First-principles data

According to MS2, TiHfPb2O6 (Pmm2, orthorhombic) ((001) biaxial strain, ε∥ = +1.6%, ε⊥ = 0) (remark: doubtful) has a harmonic mean of the directional hole effective masses of 0.582 m_e. At the GGA-PBE level, Sn4Ge2HfSiO16 (Fmmm, orthorhombic) shows a harmonic mean of the directional hole effective masses of 1.941 m_e. According to GGA-PBE, Sn2HfGeN4 (Cm) (+0.75% uniaxial strain along [100]) has a harmonic mean of the directional hole effective masses of 0.590 m_e, a strain-induced change in total energy of 0.354 meV/atom and a uniaxial tensile stress (negative in compression) of 1.072 GPa. At the DFT-LDA level, MgHgSeTe (R3m, rhombohedral) (remark: doubtful: the gap is so narrow that the bands may be inverted) shows a harmonic mean of the directional hole effective masses of 0.086 m_e. According to LDA (VWN), AlIn3O6 (R3, rhombohedral) (remark: doubtful) has a harmonic mean of the directional hole effective masses of 2.669 m_e. At the GGA-PBE level, Ba3ZrHf2O9 (P4/mmm) (remark: doubtful) shows a harmonic mean of the directional hole effective masses of 1.186 m_e. According to GGA-PBEsol, RbCsF2 (P4/mmm, tetragonal) (remark: doubtful) has a harmonic mean of the directional hole effective masses of 1.714 m_e. At the vdW-DF level, Sn2ZnMgO6 (Pm, monoclinic) (under uniaxial strain of +0.5% in the [010] direction) (remark: doubtful) shows a harmonic mean of the directional hole effective masses of 0.931 m_e. According to GGA-PBEsol, Sr6Li2SbAsO12 (R-3, rhombohedral) (-1.6% equibiaxial strain in (11-20)) (remark: doubtful) has a harmonic mean of the directional hole effective masses of 1.944 m_e. At the GGA-PBE level, WMo3S8 (Pmm2, orthorhombic) shows a harmonic mean of the directional hole effective masses of 0.700 m_e. According to GGA-PBE, cubic perovskite yttrium orthoaluminate (Pm-3m, cubic) has a harmonic mean of the directional hole effective masses of 0.731 m_e, a shear modulus (VRH average) of 136.9 GPa, an isotropic Young's modulus in the Voigt–Reuss–Hill (VRH) scheme of 334.3 GPa, a second-order elastic constant C11 of 365.4 GPa and a second-order elastic constant C12 of 117.0 GPa. At the r²SCAN level, GeBi4Te7 (P-3m1, trigonal) (+3% equibiaxial strain in (0001)) shows a harmonic mean of the directional hole effective masses of 0.082 m_e. At the DFT-LDA level, MgPbSeTe (R3m, rhombohedral) shows a harmonic mean of the directional hole effective masses of 0.362 m_e, a shear modulus (VRH average) of 9.73 GPa, an isotropic Young's modulus in the Voigt–Reuss–Hill (VRH) scheme of 26.95 GPa, a second-order elastic constant C11 of 50.34 GPa and a second-order elastic constant C12 of 31.87 GPa. At the r²SCAN level, cubic barium titanate (Pm-3m, cubic) (remark: doubtful) shows a harmonic mean of the directional hole effective masses of 1.116 m_e. At the GFN1-xTB (tight binding) level, rutile titanium dioxide (P42/mnm, tetragonal) (shear strain of +2.25% between the [100] and [001] directions) shows a harmonic mean of the directional hole effective masses of 0.857 m_e, a strain-induced change in total energy of 1.498 meV/atom and a stress in shear of 2.303 GPa. Experimentally, unstrained TiO2 (anatase, I41/amd) has a hole mass of 0.8 m_e (298 K). At the DFT-LDA level, AlInSeTe (P3m1, trigonal) (-0.8% equibiaxial strain in (0001)) shows a harmonic mean of the directional hole effective masses of 0.289 m_e, a strain-induced change in total energy of 1.044 meV/atom and a mean in-plane normal stress in the tension-positive convention of -0.726 GPa. According to GGA-PBEsol, LiLaW2O8 (I-4) (remark: doubtful) has a harmonic mean of the directional hole effective masses of 2.116 m_e. At the GGA-PBEsol level, Sr3ZrSn2O9 (Cmmm) (-2% biaxial strain in the (010) plane) shows a harmonic mean of the directional hole effective masses of 1.158 m_e, a strain-induced change in total energy of 11.43 meV/atom and a mean in-plane normal stress in the tension-positive convention of -6.674 GPa. At the GGA-PBEsol level, h-boron nitride (remark: doubtful) shows a harmonic mean of the directional hole effective masses of 0.920 m_e. At the vdW-DF2 level, Ga3InO6 (Cm, monoclinic) (uniaxial [100] strain of -3%, laterally clamped) (remark: doubtful) shows a harmonic mean of the directional hole effective masses of 3.175 m_e. According to r²SCAN+rVV10, Al3Sc5N8 (R-3m, rhombohedral) (at 12 GPa) has a harmonic mean of the directional hole effective masses of 0.441 m_e. According to GGA-PBE, NbTaSe5 (Pmm2, orthorhombic) has a harmonic mean of the directional hole effective masses of 0.899 m_e. According to GGA-PBE, tetragonal rutile tin dioxide (at 4 GPa) (remark: doubtful: the gap is so narrow that the bands may be inverted) has a harmonic mean of the directional hole effective masses of 1.480 m_e. According to GFN1-xTB (tight binding), Ge3Si11 (Imm2, orthorhombic) (at 1.5 GPa) has a harmonic mean of the directional hole effective masses of 0.275 m_e.